Calculated properties

According to G0W0@HSE06, scheelite WSrO4 has a lowest direct HSE06+G0W0 bandgap of 7.40 eV and a difference between the lowest direct and fundamental band gaps (E_dir − Eg) from G₀W₀ on top of HSE06 of 0.00 eV. According to G0W0@HSE06, tetragonal WBaO4 has a lowest direct HSE06+G0W0 bandgap of 7.73 eV and a difference between the lowest direct and fundamental band gaps (E_dir − Eg) from G₀W₀ on top of HSE06 of 0.06 eV. At the G0W0@HSE06 level, orthorhombic lead gallium oxide PbGa4O7 (Pmn21) shows a lowest direct HSE06+G0W0 bandgap of 6.38 eV and a difference between the lowest direct and fundamental band gaps (E_dir − Eg) from G₀W₀ on top of HSE06 of 0.62 eV.